DFT results

1. anosovite-type tantalum(V) nitride, Al in an interstitial position: DD-RSH-CAM dNN(Al–N) at q = +3 2.03 Å